Simulation summary

Q: What does r2SCAN+rVV10 give for ZrO2 in the monoclinic P21/c phase, Sc substituting on 12.5% of cation sites and F on 6.25% of anion sites (stress-free, Zr28Sc4O60F4 SQS supercell, one configuration)?
A: The ECN(F) is 2.9 and the mean bond length at F sites is 2.196 Å.

Q: What does harmonic transition-state theory on RPBE//rev-vdW-DF2 give for the reaction Al(C2H5)3* → Al(C2H5)2* + C2H5* on Al/Ni-terminated NiAl(110) precovered with 6.4 Cl per nm² (surface cell area 0.94 nm²) (remark: the layer rearranges into a higher form than its reference, and a lower one may exist; it may split as it lands; the search may have missed a lower arrangement of the layer; may be too fast, as any rise to the separated fragments isn't counted; the reactant is unbound in this method, so this means little)?
A: The log10 of the rate constant of the forward reaction in s⁻¹ at 200 °C is 2.1, the log10 of the rate constant of the forward reaction in s⁻¹ at 300 °C is 3.8 and the log10 of the rate constant of the forward reaction in s⁻¹ at 400 °C is 4.9.

Q: What does r2SCAN+rVV10 give for wurtzite Al0.67Sc0.33N containing 8.33 at.% boron relative to total cations ((0001) film, equibiaxial strain +1%, one SQS realization (Al28Sc16B4N48), single polarization domain)?
A: The piezoelectric tensor component e33 at fixed internal coordinates is -0.37 C/m², the relaxed-ion minus clamped-ion piezoelectric constant e33 is 2.97 C/m² and the elastic constant C33 without internal-strain relaxation is 363 GPa.

Task: estimate the HISS result for the N dopant at the O site of amorphous In-Zn-O with cation ratio In:Zn = 1:2 (nearest neighbors of the original O atom: Zn (2.00 Å), In (2.08 Å), Zn (2.09 Å), In (2.09 Å), E_F = E_C, vs. ½N2 and ½O2) (remark: a learned potential made the glass; not checked against measurements, and a related check on crystals missed; a single hole may be bound too weakly; one site in one model; may include the glass's own relaxation; includes a lasting rearrangement of the glass).
Answer: defect formation energy, q = 0 4.73 eV

Task: estimate the rev-vdW-DF2 result for the tetragonal Al3Ti(101) surface (space group I4/mmm) (outer planes as cut: Al/Al/Ti/Al at depths of 0.0/0.9/1.8/2.6 Å, axes: 3.8 × 3.8 × 8.6 Å) (remark: not checked against measurements).
Answer: surface formation energy (at mid-range chemical potentials) 1.70 J/m², surface formation energy (Al-poor limit) 1.77 J/m² and surface formation energy (Al-rich limit) 1.64 J/m²

Task: estimate the r2SCAN+rVV10 result for the reaction O-H* + TaCl5 → O-TaCl4* + HCl (first ligand exchange) on α-cristobalite SiO2(101) terminated by 4.9 non-geminal single silanol groups per nm² (1.63 nm² surface cell).
Answer: zero-point vibrational contribution to the activation energy out of the adsorbed precursor state -0.03 eV, ΔE_ZPE of the TS with respect to the separated reactants 0.01 eV, ZPE(adsorbed state before reaction) − ZPE(separated reactants) 0.03 eV and zero-point vibrational contribution to the energy of reaction, from isolated reactants to isolated products -0.13 eV

Q: What does r2SCAN give for an O atom (bonded to 3 In and 1 Ga at 2.00 to 2.42 Å) in amorphous In-Ga-Zn oxide (In:Ga:Zn = 4:1:1) (defect-free, quenched sample 4) (remark: such values missed their lab check; a learned potential made the glass)?
A: The ¹⁷O quadrupolar coupling constant C_Q is -3.83 MHz and the quadrupole asymmetry parameter η is 0.47.

Task: estimate the HSE06 result for the oxygen-vacancy pair (O_C–V_Si) in 4H-SiC (space group P6_3mc) (C_h–Si_k site pair, total magnetization 1 μ_B (q = +1) and 2 μ_B (q = 0)) (remark: may be a broken-symmetry spin state; such barriers missed their lab check, and real ones can be far lower).
Answer: classical barrier for hole capture at charge state 0 (configuration-coordinate diagram) 0.57 eV and hole capture barrier from Marcus theory (initial charge state 0) 0.56 eV

Q: What does PBEsol + Boltzmann transport with a constant relaxation time give for orthorhombic LuCd3 (space group Cmcm) (relaxed using the r2SCAN functional, c the shortest axis and b the longest) (remark: the same calculation in r2SCAN missed its lab check on Hall coefficients for a constant mean free path; the mean Hall coefficient's sign depends on the scattering that is assumed)?
A: The weak-field ordinary Hall coefficient at 295 K with the magnetic field along the a axis is -1.40 ×10⁻¹⁰ m³/C, the weak-field ordinary Hall coefficient at 295 K with the magnetic field along the b axis is -0.473 ×10⁻¹⁰ m³/C, the R_H (ordinary, B → 0, B ∥ c, T = 295 K, negative if electron-like) is -0.099 ×10⁻¹⁰ m³/C and the ordinary Hall coefficient R_0 in the weak-field limit at 295 K, averaged over directions (negative for electron-like carriers) is -0.657 ×10⁻¹⁰ m³/C.

Task: estimate the r2SCAN result for interstitial H in amorphous In-Zn oxide (In:Zn = 5:1) (174-atom sample no. 6, Fermi level at the conduction band minimum, against ½H2) (remark: a learned potential made the glass; not checked against measurements; the trap may ionise in a larger cell; includes a lasting rearrangement of the glass).
Answer: formation energy E_f at the most favorable site for OH with two neighboring trapped electrons at charge -1 0.87 eV

Q: What does PBEsol give for adsorbed N* on the (0001) facet of hexagonal Ru (space group P6_3/mmc) (close-packed type A step with a fourfold microfacet, unreconstructed (01-19) vicinal slab, step types alternating between A and B, terraces of mean width 10.5 Å, 8.1 Å of step length per N atom, step-bound N in 1-fold coordination with step-edge Ru)?
A: The z − z(unrelaxed step edge) is 1.45 Å, the in-plane offset Δx from the unrelaxed step edge in the step-down direction is 0.81 Å and the closest N-Ru contact is 1.65 Å.

Q: What does scalar-relativistic ωB97M-V give for an isolated system of one neutral antimony atom and one neutral iodine atom (energies in the center-of-mass system, collision at zero impact parameter, lowest state found) (remark: not checked against measurements)?
A: The r_min(E = 1 eV) is 2.135 Å, the r_min(E = 3 eV) is 2.040 Å, the r_min(E = 10 eV) is 1.848 Å, the r_min(E = 30 eV) is 1.598 Å, the r_min(E = 100 eV) is 1.282 Å and the r_min(E = 300 eV) is 1.013 Å.

Q: What does HISS give for a Si DB backed by three Si atoms near the Si(001)/HfO2 interface (0.6 Å into the Si from interface 1, the upper (001) face of Si against HfO2, total charge 0, reaction: Si-H → bare Si + H in a nearby bond) (remark: one path at one site in one model; the same calculation in HSE06 missed its lab check)?
A: The E_a,fwd is 2.67 eV.

Task: estimate the optB86b-vdW result for a 3-layer WSe2 nanosheet with AbA BaB AbA interlayer registry (anion positions in capital letters, lowest atomic plane first) (remark: not checked against measurements).
Answer: a (constrained to the monolayer lattice constant a_ML) 3.297 Å, layer-layer binding energy per vdW interface 25.35 meV Å⁻², electrostatic potential step Δφ across the slab (vacuum above minus below) 0.0 mV and out-of-plane polarization P_2D (positive upward) 0.000 pC/m

Task: estimate the RPBE result for a single Cu atom adsorbed on a pseudomorphic Pd bilayer on Mo(110) (remark: the same calculation in r2SCAN+rVV10 missed its lab check on metal adatoms; the adatom is partly embedded, or the surface buckles under it; probably depends on the cell's size; the added element's arrangement is assumed).
Answer: energy change on adsorbing an isolated atom on the surface (negative if bound) -2.647 eV

Task: estimate the rev-vdW-DF2 result for BHOC(CH3)(CHC(CH3)(O)) adsorbed on Cu(111) (remark: some starts fell apart, so it may be short-lived).
Answer: minimum bond length from adsorbed-species boron to surface copper 2.11 Å, minimum bond length from adsorbed-species hydrogen to surface copper 1.81 Å, length of the B–H bond in the adsorbed state 1.27 Å, length of the B–O bond in the adsorbed state 1.40 Å, longest oxygen-carbon bond length in the adsorbate 1.36 Å and longest intra-adsorbate C-C bond length 1.51 Å

Task: estimate the RPBE//rev-vdW-DF2 result for the reaction RuO2* → RuO* + O* on Al-terminated RuAl(100) (remark: an earlier saddle may be higher; only an estimate, as no saddle converged).
Answer: transition-state energy relative to the adsorbed reactant 0.71 eV and transition-state energy referenced to the vapour-phase reactant -4.69 eV

Q: What does r2SCAN give for Mn on Al's site in alpha-Al2O3 (space group R-3c) (charge +1, 3 unpaired electrons)?
A: The distance of the manganese atom from its nominal lattice position is 0.06 Å.

Q: What does ωB97M-V//ωB97X-D3(BJ) give for the gas-phase ion-pair formation e⁻ + BH3(NMe3) → BH2(NMe3)⁺ + H⁻ + e⁻ (remark: not checked against measurements)?
A: The thermochemical threshold at 0 K is 8.68 eV.

Task: estimate the r2SCAN result for an O atom (bonded to 3 Ga; 3.03 Å from the defect) at an O vacancy (charge 0; the missing O was bonded to 3 In; nearest metals In at 1.7 Å, In at 2.1 Å, In at 2.4 Å, Ga at 2.9 Å and Ga at 3.5 Å) in amorphous InGaZnO4 (cooled at 3 K/ps) (remark: such values missed their lab check; a learned potential made the glass).
Answer: ¹⁷O quadrupolar coupling constant C_Q 5.18 MHz and quadrupole asymmetry parameter η 0.56

Q: What does B2GP-PLYP-D3(BJ)//ωB97X-D3(BJ) give for dissociative ionization of gaseous AlHBr2 into AlBr2 + H⁺ + 2 e⁻ by electron impact (remark: not checked against measurements)?
A: The thermochemical threshold at 0 K is 16.96 eV.

Q: What does r2SCAN give for an O atom (bonded to 3 Ga; 3.42 Å from the defect) at an O vacancy holding one H (charge -1; as H on metal; the missing O was bonded to 3 Ga; nearest metals Ga at 1.1 Å, Ga at 1.6 Å, Ga at 2.5 Å, Ga at 3.1 Å and Ga at 3.4 Å) in amorphous Ga2O3 (remark: not checked against measurements; a learned potential made the glass; metals trap two of the electrons, and in HSE06 such forms are almost never as stable as charge +1; without the cell's charged background, about 0.2 eV higher per unit of positive charge; with the core hole its sign may differ)?
A: The ΔE_B(O 1s, initial state) with respect to the pristine-film O average is 0.37 eV and the O 1s BE shift (initial state only, same atom, defective minus pristine) is 0.08 eV.

Task: estimate the r2SCAN+rVV10 result for ordinary Hf–O bond in the vicinity of the interface of amorphous HfO2 on amorphous InGaZnO4 (1.5 Å into the amorphous HfO2 from interface 2, total charge 0, reaction: Hf-O + H2 → Hf-H + H-O) (remark: one path at one site in one model; more than one step, with one saddle converged; not checked against measurements).
Answer: energy of the transition state with respect to the neutral site plus free H2 2.17 eV

Q: What does B2GP-PLYP-D3(BJ)//ωB97X-D3(BJ) give for e + TiH2Cl → H + TiHCl+ + 2e (dissociative ionization, gas phase) (remark: not checked against measurements)?
A: The thermochemical threshold at 0 K is 10.26 eV.

Task: estimate the r2SCAN+rVV10 result for an O vacancy near the interface of amorphous SiO2 on amorphous InGaZnO4 (model 2) (6.4 Å into the amorphous InGaZnO4 from interface 2, total charge 0, reaction: the O vacancy + H2 → 2 H on its cations) (remark: one path at one site in one model; not checked against measurements).
Answer: reverse barrier 1.20 eV

Q: What does RPBE//rev-vdW-DF2 give for the reaction CCC* → C2* + C* on Si-terminated TiSi(210) (axes b < c < a) (remark: not checked against measurements; the surface itself rearranges)?
A: The reaction energy for separately adsorbed reactants and products is 0.97 eV.

Q: What does r2SCAN give for a Zn atom (bonded to 4 O; 3.11 Å from the defect) at an O vacancy holding two H (charge 0; as two H on metals; the missing O was bonded to 3 Ga; nearest metals Ga at 1.9 Å, Ga at 2.0 Å, Ga at 2.4 Å, Ga at 3.3 Å and Ga at 3.4 Å) in amorphous gallium zinc oxide with an atomic Ga:Zn ratio of 2:1 (remark: not checked against measurements; a learned potential made the glass; with the core hole its sign may differ)?
A: The ΔE_B(Zn 1s, initial state) with respect to the pristine-film Zn average is 0.36 eV and the Zn 1s BE shift (initial state only, same atom, defective minus pristine) is -0.05 eV.

Task: estimate the transition-state theory on HSE06-D3(BJ)//r2SCAN+rVV10 result for the reaction O-H* + HfCl4 → O-HfCl3* + HCl at a full inhibitor layer of trimethoxy(propyl)silane (bound by Si(nPr)(OMe)3 + H* → SiC5H13O2* + CH4O; 2.3 per nm²) on monoclinic ZrO2(-111), hydroxylated (4.5 bridging OH per nm²) (1.33 nm² supercell, gas pressure 10 Pa) (remark: not checked against measurements; other bonds change too; with estimated vibrations).
Answer: log10 of the net rate per site in s⁻¹ at 150 °C, ignoring competing reactions -8.8, log10 of the net rate per site in s⁻¹ at 250 °C, ignoring competing reactions -7.4 and log10 of the net rate per site in s⁻¹ at 350 °C, ignoring competing reactions -6.4

Q: What does r2SCAN give for an In atom (with a share of the trapped electrons; neighbours O at 2.15, 2.17, 2.18, 2.22 and 2.31 Å; nearest metal Ga at 2.84 Å; 2.53 Å from the defect) at an O vacancy holding one H (charge -1; as H on metal; the missing O was bonded to 1 In and 2 Ga; nearest metals Ga at 1.6 Å, Ga at 2.2 Å, In at 2.5 Å, Ga at 2.7 Å and Ga at 3.5 Å) in amorphous InGaZnO_x (In/Ga/Zn molar ratio 2/3/1) (remark: such values missed their lab check, which had only other elements; a learned potential made the glass; it may ionize in a larger cell; metals trap two of the electrons, and in HSE06 such forms are almost never as stable as charge +1)?
A: The ¹¹⁵In C_Q is 178 MHz and the quadrupole asymmetry parameter η is 0.74.

Q: What does PBEsol give for one germanium atom adsorbed on a graphene sheet (remark: the same calculation in r2SCAN+rVV10 missed its lab check on barriers)?
A: The adatom migration barrier for hopping in the most favorable direction is 0.042 eV.

Task: estimate the PBEsol on rescaled r2SCAN geometries result for a suspended 0.42 nm diameter [100]-oriented nanowire of orthorhombic NiSi (space group Pnma) (6-atom Ni3Si3 repeat unit) (remark: not checked against measurements; partly reconstructed from the ideal cut).
Answer: E − E_bulk per atom at 0 K 1.634 eV/atom and (E − E_bulk)/A at 0 K (A the nominal surface area) 2.33 J/m²

Q: What does PBEsol give for the band of the N-H stretch of hydrogen-bonded NH3 bonded to Al (the higher in wavenumber of 2 such; 3 modes per cell) on AlN(0001) surface with 75% of the surface Al sites terminated by NH2 and 25% by NH3 (cell area 1.0 nm²) (remark: the slab has an unscreened polarization field)?
A: The d_avg of the bonds involved in the stretching mode is 1.045 Å.